{"formula": "O1-cobalt(IV) oxide", "case": "at a temperature of 300 K", "xc": "r2SCAN+U+rVV10", "median speed (heat carriers along the best direction) [km/s]": 4.3, "median lifetime (heat carriers along the best direction) [ps]": 18}
{"formula": "Bi2O2Sr2Te3", "sg": "#12", "case": "at a temperature of 600 K", "xc": "r2SCAN+rVV10", "median speed (heat carriers along the worst direction) [km/s]": 0.93, "median lifetime (heat carriers along the worst direction) [ps]": 7.4}